First-principles data

Within r2SCAN+D4, Li3BiSeBr4 (R3m) is found to have an average electron effective mass of 0.41 m0.
CaNi2As2 (I4/mmm) was studied in DFT-r2SCAN, where its formation enthalpy equals -0.72 eV atom⁻¹.
Within DFT-r2SCAN, Na2ZrCl6 (P21/c) is found to have a formation enthalpy of -2.13 eV atom⁻¹. In experiments on Na2ZrCl6 (P-3m1), the formation enthalpy is -1835 kJ/mol, or -2.113 eV/atom (298 K).
Within PBEsol, at 300 K with vibrations, Ca2MgNi3N3 (P4_2/mmc) is found to have a finite-temperature volume V at room temperature (DFT-PBEsol, vibrations included) of 13.61 Å^3/atom.
CsLiWO4 (I-4) was studied in r2SCAN, of the electrons alone, at long wavelengths, where its index of refraction (n) equals 1.569 and its birefringence equals 0.001.
Within r2SCAN+rVV10, LaPtH4 (Immm) is found to have a cell volume per atom of 11.3 Å^3/atom.
Zr3TiN4 (Pm-3m) was studied in DFT-PBEsol, where its intrinsic resistivity at 300 K equals 16.9 micro-ohm cm.
PbBi2Se4 (R-3m) was studied in a symmetry test for polarity (on r2SCAN+rVV10's structure), where its ideal switching field equals 0.0 MV/cm.